Relaxed structures from a DFT study of interstitial Cu at the Ga core of the Frank partial of vacancy type in GaAs (F-43m)

They can include metastable forms and reference structures, such as a clean host or a free molecule. Learned potentials proposed many of the starting structures, and made any amorphous part.

The defect in the dipole's cell (As308CuGa308, charge -2, net moment 1 μB), relaxed in r2SCAN:
617
Lattice="21.3215 -21.2769 -1.8854 20.0624 21.2769 1.9412 0 0 16.0337" pbc="T T T"
Ga 26.295 -11.038 0.03
As 26.296 -8.581 0.037
Ga 28.549 -7.616 0.008
As 33.078 -7.465 0.024
Ga 7.861 -6.633 0.04
Ga 35.275 -6.266 0.048
As 28.523 -5.212 0.029
Ga 23.998 -4.536 0.039
As 7.908 -4.167 0.032
Ga 30.573 -3.884 0.026
As 35.288 -3.738 0.039
Ga 10.273 -3.611 -0.036
Ga 3.35 -2.959 0.026
Ga 37.64 -2.852 0.047
As 24.07 -2.104 0.041
Ga 29.562 -1.703 0.039
Ga 26.343 -1.251 -0.031
As 3.493 -0.474 0.039
As 37.713 -0.355 0.038
As 19.104 -18.341 0.082
Ga 21.491 -17.58 0.087
As 21.585 -15.117 0.068
Ga 23.945 -14.34 0.059
Ga 16.951 -14.093 0.071
As 23.974 -11.876 0.05
As 17.004 -11.629 0.066
Ga 19.35 -10.945 0.063
Ga 12.427 -10.398 0.07
As 19.379 -8.497 0.062
As 12.443 -7.946 0.084
Ga 21.702 -7.753 0.054
Ga 14.811 -7.387 0.057
As 21.699 -5.31 0.056
As 14.841 -4.958 0.061
Ga 17.186 -4.327 0.072
As 17.229 -1.909 0.1
Ga 19.541 -1.173 0.089
Ga 12.688 -0.598 0.095
Ga 14.952 2.11 0.218
As 12.596 1.735 0.866
Ga 9.48 7.569 1.8
As 7.366 6.181 1.939
As 14.095 7.641 1.921
As 9.539 10.027 1.882
As 16.31 11.02 1.947
Ga 11.693 11.326 1.909
Ga 27.466 -14.29 2.035
As 27.48 -11.786 2.042
Ga 29.691 -10.617 2.021
As 29.762 -8.157 2.038
Ga 25.146 -7.776 2.045
As 8.955 -7.567 2.048
Ga 31.903 -6.807 2.037
As 25.118 -5.333 2.043
Ga 27.373 -4.425 2.017
As 31.913 -4.305 2.015
As 4.497 -3.842 2.029
Ga 6.883 -3.171 2.042
Ga 34.057 -2.945 2.035
As 27.571 -2.002 1.977
As 7.154 -0.669 2.034
As 34.082 -0.302 2.024
Ga 4.808 0.311 2.024
Ga 38.947 0.454 2.044
Ga 31.923 1.035 1.983
Ga 25.309 1.935 2.035
As 4.971 2.813 2.005
As 32.17 3.515 1.99
Ga 7.382 3.606 2.011
Ga 34.553 4.048 2.009
As 25.306 4.348 2.023
As 18.537 4.521 2.05
Ga 27.65 4.921 2.013
Ga 20.826 5.299 2.032
As 34.657 6.533 2.003
As 27.723 7.358 1.996
As 20.845 7.739 1.995
Ga 30.098 7.875 1.991
Ga 23.159 8.476 1.997
Ga 16.335 8.577 1.965
As 30.121 10.328 1.989
As 23.186 10.92 1.98
Ga 25.525 11.604 1.983
Ga 18.612 11.862 1.963
As 25.559 14.051 1.973
As 18.637 14.32 1.951
Ga 20.975 15.102 1.963
As 21.042 17.562 1.954
As 22.678 -18.408 2.096
Ga 17.936 -17.489 2.085
As 25.122 -15.151 2.066
As 18.065 -15.008 2.075
Ga 20.426 -14.278 2.074
As 20.48 -11.814 2.066
As 13.549 -11.324 2.064
Ga 22.817 -11.049 2.057
Ga 15.902 -10.708 2.069
As 22.837 -8.594 2.056
As 15.923 -8.259 2.072
Ga 18.272 -7.617 2.068
Ga 11.304 -6.962 2.058
As 18.294 -5.182 2.075
As 11.32 -4.483 2.064
Ga 20.609 -4.451 2.068
Ga 13.728 -4.113 2.067
As 20.69 -2.015 2.073
As 13.698 -1.72 2.077
Ga 23.004 -1.255 2.072
Ga 16.073 -1.076 2.092
As 22.993 1.174 2.051
As 16.254 1.314 2.098
Ga 18.521 2.09 2.071
Ga 13.988 5.248 2.129
As 11.565 4.745 2.523
Cu 29.658 -1.57 2.943
As 12.743 1.494 3.386
As 10.854 6.876 3.675
Ga 30.514 -3.786 3.936
Ga 12.903 8.265 3.905
As 12.901 10.695 3.916
As 15.151 14.244 3.939
As 17.499 17.598 3.944
As 19.964 20.875 3.942
Ga 26.286 -11.028 4.047
As 12.447 -7.932 4.04
Ga 28.527 -7.54 4.032
As 33.09 -7.503 4.03
As 28.487 -5.136 4.045
As 35.272 -3.74 4.046
Ga 3.348 -2.962 4.025
As 3.49 -0.478 3.998
As 37.705 -0.352 4.046
Ga 1.155 0.395 3.991
Ga 35.353 0.515 4.037
As 30.551 0.557 3.954
As 26.402 1.126 4.048
Ga 15.036 2.111 4.032
As 8.555 2.61 4.042
As 35.618 3.056 4.021
Ga 3.751 3.647 3.99
As 28.744 4.116 4.035
As 21.918 4.447 4.041
Ga 31.127 4.515 4.007
Ga 24.228 5.181 4.044
As 31.208 6.966 3.999
Ga 33.577 7.495 4.009
As 24.273 7.614 4
As 17.438 7.776 3.99
Ga 26.61 8.275 3.979
Ga 19.733 8.582 4
As 26.639 10.709 3.98
As 19.747 11.031 3.975
Ga 29.013 11.253 3.992
Ga 15.133 11.765 3.95
Ga 22.072 11.792 3.982
As 22.116 14.249 3.97
Ga 24.468 14.965 3.979
Ga 17.464 15.128 3.952
Ga 19.866 18.398 3.953
As 19.106 -18.343 4.093
Ga 21.493 -17.583 4.1
As 21.585 -15.118 4.081
Ga 23.944 -14.341 4.073
Ga 16.958 -14.086 4.076
As 23.969 -11.874 4.064
As 17.01 -11.625 4.071
Ga 19.356 -10.94 4.071
Ga 12.435 -10.384 4.054
As 26.295 -8.566 4.052
As 19.386 -8.491 4.071
Ga 21.71 -7.748 4.064
Ga 14.812 -7.365 4.083
Ga 7.859 -6.641 4.056
Ga 35.271 -6.271 4.051
As 21.716 -5.304 4.069
As 14.836 -4.93 4.094
Ga 24.017 -4.525 4.061
Ga 17.188 -4.322 4.08
As 7.898 -4.175 4.061
Ga 37.627 -2.852 4.058
As 24.137 -2.095 4.071
As 17.247 -1.905 4.073
Ga 26.446 -1.263 4.084
Ga 19.565 -1.17 4.07
Ga 12.695 -0.791 4.134
Ga 8.236 0.107 4.146
As 19.567 1.262 4.098
Ga 21.87 2.01 4.059
As 15.167 4.503 4.093
Ga 17.428 5.342 4.051
Ga 10.266 -3.646 4.169
Ga 11.034 3.096 4.247
As 10.342 -1.232 4.81
Ga 28.61 1.818 4.791
Ga 30.412 -1.648 5.175
Ga 9.561 7.334 5.794
As 9.599 9.879 5.839
As 7.351 6.145 5.902
As 13.997 7.522 5.944
Ga 11.697 11.291 5.916
Ga 27.499 -14.312 6.049
As 27.49 -11.804 6.039
Ga 29.714 -10.661 5.962
As 29.767 -8.189 6.01
Ga 31.903 -6.836 6.026
As 31.854 -4.368 6.001
As 4.464 -3.855 6.037
Ga 34.01 -2.997 6.043
As 34.097 -0.334 6.029
Ga 4.663 0.333 6.024
Ga 31.953 1.011 6.002
Ga 25.241 1.892 6.049
As 4.952 2.816 5.995
As 32.18 3.517 6.002
Ga 7.377 3.599 6.017
Ga 34.552 4.065 6.02
As 25.349 4.329 6.029
Ga 27.674 5.064 6.013
Ga 20.811 5.286 6.046
As 34.665 6.545 6.017
As 27.709 7.463 6.004
As 20.858 7.73 5.999
Ga 30.104 7.895 6.005
Ga 16.248 8.513 5.985
Ga 23.17 8.474 6.002
As 30.13 10.346 6
As 23.188 10.917 5.987
As 16.284 10.977 5.963
Ga 25.53 11.583 5.992
Ga 18.589 11.842 5.974
As 25.56 14.035 5.986
As 18.625 14.305 5.961
Ga 20.965 15.094 5.969
As 21.037 17.557 5.959
As 22.689 -18.407 6.108
Ga 17.931 -17.487 6.092
As 25.139 -15.152 6.075
As 18.062 -15.005 6.083
Ga 20.423 -14.274 6.082
As 20.481 -11.81 6.076
As 13.539 -11.303 6.072
Ga 22.817 -11.042 6.068
Ga 15.901 -10.72 6.076
As 22.842 -8.585 6.069
As 15.926 -8.278 6.075
Ga 25.151 -7.76 6.059
As 8.97 -7.574 6.06
Ga 18.271 -7.622 6.076
Ga 11.354 -7.088 6.073
As 25.142 -5.314 6.068
As 18.292 -5.189 6.081
As 11.405 -4.664 6.08
Ga 20.607 -4.456 6.074
Ga 27.394 -4.374 6.076
Ga 13.74 -4.009 6.1
Ga 6.831 -3.17 6.056
As 20.674 -2.023 6.08
As 27.672 -1.966 6.115
As 13.848 -1.567 6.141
Ga 22.998 -1.271 6.081
Ga 16.198 -1.035 6.091
As 6.915 -0.648 6.078
Ga 38.954 0.451 6.053
As 22.954 1.161 6.061
As 16.057 1.367 6.135
Ga 18.39 2.105 6.085
As 18.51 4.532 6.074
Ga 13.892 5.074 6.079
As 12.102 3.437 6.387
As 10.368 -1.186 7.341
Ga 28.606 1.832 7.27
Ga 30.049 -1.641 7.536
As 10.709 6.878 7.85
Ga 12.831 8.208 7.938
As 12.883 10.662 7.935
As 15.142 14.246 7.948
As 17.499 17.601 7.95
Ga 26.296 -11.031 8.049
Ga 28.547 -7.584 8.036
As 33.079 -7.481 8.048
As 7.908 -4.168 8.048
Ga 10.273 -3.612 7.981
Ga 3.349 -2.959 8.042
Ga 8.308 0.212 7.969
Ga 1.157 0.396 8.029
Ga 35.342 0.514 8.036
As 30.592 0.624 8.031
As 8.591 2.824 8.037
As 35.613 3.054 8.024
Ga 3.77 3.647 8.001
As 28.741 4.134 7.999
As 21.926 4.445 8.044
Ga 31.129 4.511 8.008
Ga 24.232 5.18 8.016
As 31.209 6.965 8.012
Ga 33.573 7.51 8.017
As 24.27 7.613 8.011
As 17.447 7.775 7.985
Ga 26.608 8.271 8.028
Ga 19.74 8.579 7.992
As 26.636 10.705 8.007
As 19.748 11.027 7.979
Ga 29.008 11.25 8.006
Ga 15.109 11.76 7.956
Ga 22.071 11.788 7.987
As 22.108 14.243 7.976
Ga 24.456 14.955 7.983
Ga 17.458 15.129 7.96
Ga 19.871 18.402 7.961
As 19.988 20.879 7.952
As 19.103 -18.341 8.098
Ga 21.491 -17.58 8.104
As 21.585 -15.116 8.085
Ga 23.945 -14.338 8.077
Ga 16.951 -14.091 8.088
As 23.975 -11.873 8.068
As 17.006 -11.627 8.083
Ga 19.352 -10.942 8.08
Ga 12.428 -10.398 8.089
As 26.3 -8.572 8.057
As 19.383 -8.493 8.081
As 12.444 -7.945 8.102
Ga 21.707 -7.747 8.074
Ga 14.812 -7.386 8.074
Ga 7.861 -6.634 8.056
Ga 35.266 -6.268 8.066
As 21.713 -5.303 8.079
As 28.503 -5.175 8.076
As 14.844 -4.957 8.077
Ga 24.013 -4.521 8.076
Ga 17.19 -4.326 8.086
Ga 30.576 -3.899 8.075
As 35.267 -3.738 8.052
Ga 37.623 -2.851 8.061
As 24.123 -2.09 8.1
As 17.241 -1.909 8.108
Ga 26.424 -1.25 8.093
Ga 19.558 -1.176 8.09
Ga 12.689 -0.597 8.108
As 3.492 -0.474 8.056
As 37.698 -0.352 8.054
As 26.406 1.138 8.052
As 19.57 1.256 8.058
Ga 21.872 2.008 8.063
Ga 10.698 4.382 8.142
As 15.11 4.516 8.12
Ga 17.385 5.344 8.082
Ga 14.952 2.113 8.232
As 12.596 1.736 8.88
Ga 9.479 7.57 9.814
As 14.092 7.647 9.941
As 9.537 10.027 9.893
Ga 11.695 11.319 9.935
Ga 29.693 -10.619 10.033
As 4.497 -3.842 10.045
As 7.155 -0.668 10.05
As 34.067 -0.301 10.046
Ga 4.808 0.311 10.039
As 4.971 2.813 10.021
As 32.169 3.517 10.032
Ga 7.382 3.606 10.027
Ga 34.551 4.05 10.03
As 25.303 4.353 10.043
Ga 27.648 4.924 10.028
Ga 20.826 5.298 10.044
As 7.366 6.181 9.954
As 34.658 6.534 10.022
As 27.723 7.36 10.016
As 20.845 7.739 10.01
Ga 30.098 7.875 10.019
Ga 23.159 8.476 10.01
Ga 16.333 8.578 9.982
As 30.122 10.328 10.012
As 23.186 10.92 9.995
As 16.307 11.021 9.964
Ga 25.525 11.603 10.001
Ga 18.61 11.863 9.979
As 25.56 14.051 9.99
As 18.635 14.32 9.967
Ga 20.973 15.102 9.978
As 21.041 17.561 9.969
As 22.678 -18.408 10.111
Ga 17.936 -17.49 10.102
As 25.123 -15.151 10.082
As 18.063 -15.01 10.091
Ga 20.425 -14.278 10.091
Ga 27.467 -14.29 10.051
As 20.481 -11.814 10.083
As 27.481 -11.787 10.058
As 13.544 -11.333 10.082
Ga 22.818 -11.046 10.074
Ga 15.897 -10.714 10.087
As 22.841 -8.589 10.076
As 15.92 -8.264 10.09
As 29.766 -8.161 10.053
Ga 25.151 -7.765 10.065
As 8.954 -7.566 10.066
Ga 18.268 -7.621 10.085
Ga 11.304 -6.962 10.075
Ga 31.906 -6.804 10.057
As 25.138 -5.319 10.079
As 18.29 -5.186 10.091
As 11.319 -4.483 10.08
Ga 20.605 -4.453 10.084
Ga 27.391 -4.381 10.095
As 31.906 -4.308 10.067
Ga 13.727 -4.113 10.082
Ga 6.884 -3.171 10.058
Ga 34.049 -2.949 10.058
As 20.673 -2.017 10.09
As 13.698 -1.72 10.088
Ga 22.98 -1.254 10.088
Ga 16.073 -1.076 10.098
Ga 38.944 0.453 10.055
Ga 31.9 1.041 10.05
As 22.99 1.176 10.072
As 16.253 1.315 10.11
Ga 25.307 1.942 10.064
Ga 18.521 2.09 10.082
As 18.537 4.52 10.063
Ga 13.987 5.252 10.147
As 27.62 -1.963 10.159
As 11.565 4.746 10.541
As 12.743 1.494 11.4
As 10.853 6.878 11.69
Ga 29.533 -1.697 11.823
Ga 12.902 8.267 11.929
As 12.9 10.697 11.945
Ga 3.348 -2.962 12.04
As 3.491 -0.478 12.014
Ga 1.156 0.395 12.006
As 30.529 0.498 12.017
Ga 35.362 0.512 12.037
Ga 15.036 2.11 12.046
As 35.618 3.05 12.036
Ga 3.751 3.647 12.007
Ga 31.116 4.487 12.047
As 31.204 6.945 12.028
Ga 33.57 7.484 12.029
As 24.27 7.621 12.016
As 17.438 7.775 12.006
Ga 26.609 8.274 12
Ga 19.733 8.581 12.015
As 26.639 10.708 11.999
As 19.747 11.03 11.99
Ga 29.011 11.255 12.01
Ga 15.132 11.766 11.968
Ga 22.072 11.792 11.997
As 15.149 14.245 11.956
As 22.116 14.249 11.986
Ga 24.468 14.965 11.996
Ga 17.463 15.128 11.968
As 17.496 17.598 11.954
Ga 19.864 18.397 11.966
As 19.962 20.875 11.957
As 19.108 -18.343 12.109
Ga 21.495 -17.584 12.116
As 21.584 -15.12 12.098
Ga 23.943 -14.344 12.09
Ga 16.942 -14.107 12.093
As 23.967 -11.878 12.081
As 16.999 -11.642 12.088
Ga 19.346 -10.951 12.088
Ga 26.283 -11.037 12.064
Ga 12.432 -10.388 12.071
As 26.289 -8.578 12.069
As 19.377 -8.503 12.088
As 12.444 -7.936 12.057
Ga 21.7 -7.758 12.082
Ga 28.525 -7.58 12.052
As 33.086 -7.482 12.061
Ga 14.808 -7.369 12.099
Ga 7.858 -6.639 12.072
Ga 35.278 -6.267 12.07
As 21.7 -5.316 12.088
As 28.516 -5.187 12.079
As 14.831 -4.934 12.11
Ga 23.998 -4.54 12.084
Ga 17.181 -4.325 12.095
As 7.898 -4.174 12.078
Ga 30.563 -3.851 12.057
As 35.285 -3.739 12.059
Ga 37.637 -2.852 12.073
As 24.036 -2.11 12.121
As 17.228 -1.907 12.085
Ga 26.309 -1.283 12.091
Ga 19.538 -1.167 12.079
Ga 12.697 -0.79 12.148
As 37.712 -0.354 12.062
As 26.376 1.114 12.082
As 19.558 1.263 12.113
Ga 21.86 2.015 12.073
As 8.555 2.61 12.059
As 28.73 4.103 12.051
As 15.168 4.502 12.109
As 21.914 4.451 12.057
Ga 24.221 5.19 12.059
Ga 17.429 5.341 12.066
Ga 10.266 -3.645 12.185
Ga 8.238 0.107 12.163
Ga 11.035 3.096 12.264
As 10.343 -1.231 12.826
Ga 28.599 1.803 12.8
Ga 9.562 7.331 13.81
As 7.351 6.144 13.918
As 9.603 9.877 13.852
Ga 11.694 11.303 13.945
Ga 29.725 -10.671 13.978
As 29.783 -8.197 14.025
As 34.13 -0.337 14.049
Ga 4.663 0.332 14.041
Ga 31.924 0.854 14.021
As 4.952 2.816 14.011
As 32.15 3.406 14.025
Ga 7.378 3.599 14.033
Ga 34.521 4.021 14.037
As 25.336 4.341 14.046
Ga 27.668 5.052 14.033
As 34.646 6.511 14.034
As 13.999 7.518 13.963
As 27.708 7.452 14.022
As 20.856 7.731 14.016
Ga 30.1 7.892 14.022
Ga 16.25 8.511 14.002
Ga 23.167 8.477 14.02
As 30.127 10.343 14.017
As 23.187 10.919 14.004
As 16.285 10.976 13.979
Ga 25.529 11.584 14.009
Ga 18.591 11.841 13.991
As 25.56 14.036 14.002
As 18.626 14.305 13.976
Ga 20.966 15.094 13.985
As 21.038 17.557 13.972
As 22.69 -18.407 14.125
Ga 17.935 -17.488 14.108
As 25.14 -15.153 14.092
As 18.061 -15.008 14.1
Ga 20.422 -14.276 14.098
Ga 27.501 -14.314 14.065
As 20.48 -11.812 14.092
As 27.494 -11.807 14.055
As 13.534 -11.313 14.087
Ga 22.817 -11.041 14.084
Ga 15.895 -10.728 14.091
As 22.844 -8.583 14.084
As 15.919 -8.285 14.091
Ga 25.155 -7.754 14.074
As 8.968 -7.572 14.075
Ga 18.263 -7.629 14.092
Ga 11.353 -7.089 14.089
Ga 31.899 -6.785 14.05
As 25.157 -5.305 14.079
As 18.278 -5.195 14.097
As 11.403 -4.664 14.097
Ga 20.589 -4.462 14.089
Ga 27.421 -4.363 14.078
As 31.895 -4.273 14.05
Ga 13.738 -4.009 14.117
As 4.464 -3.854 14.053
Ga 6.831 -3.169 14.073
Ga 34.071 -2.956 14.063
As 20.613 -2.027 14.1
As 27.763 -1.941 14.068
Ga 22.911 -1.259 14.101
Ga 16.194 -1.035 14.11
As 6.915 -0.648 14.095
Ga 38.961 0.451 14.067
As 22.935 1.169 14.079
Ga 25.22 1.911 14.063
Ga 18.386 2.105 14.102
As 18.508 4.532 14.091
Ga 13.894 5.07 14.097
Ga 20.809 5.288 14.063
As 13.845 -1.567 14.159
As 16.053 1.366 14.152
As 12.102 3.435 14.405
Ga 28.61 1.815 15.276
As 10.368 -1.186 15.358
As 10.709 6.878 15.868
Ga 8.308 0.212 15.987
Ga 1.159 0.396 16.047
As 30.549 0.505 16.034
As 26.397 1.137 16.046
As 35.618 3.049 16.041
Ga 3.771 3.646 16.018
As 28.735 4.114 16.019
Ga 31.122 4.488 16.006
Ga 24.228 5.186 16.037
As 31.206 6.946 16.02
Ga 33.567 7.498 16.031
As 24.268 7.618 16.03
As 17.449 7.774 16.002
Ga 12.831 8.206 15.955
Ga 26.607 8.27 16.043
Ga 19.741 8.579 16.011
As 12.886 10.66 15.952
As 26.636 10.704 16.023
As 19.749 11.027 15.996
Ga 29.005 11.253 16.021
Ga 15.113 11.759 15.973
Ga 22.071 11.789 16.005
As 15.147 14.245 15.965
As 22.108 14.243 15.993
Ga 24.456 14.956 16
Ga 17.463 15.128 15.977
As 17.507 17.6 15.965
Ga 19.876 18.401 15.977
As 19.993 20.878 15.968
Ga 35.364 0.514 16.061
As 19.564 1.257 16.079
Ga 21.863 2.014 16.084
As 8.591 2.825 16.054
As 21.922 4.449 16.064
As 15.112 4.512 16.138
Ga 17.386 5.343 16.101
Ga 10.697 4.382 16.158
